Calculated properties

With r2SCAN+rVV10, we obtain for orthorhombic Cs₂SnI₃Cl [Immm] a volume of 46 Å³ per atom.